[PET-OMat-S (machine-learned potential)] CaBi₂Pb (P4/mmm), at the lattice parameters of LaBi₂Pb: K0 = 37 GPa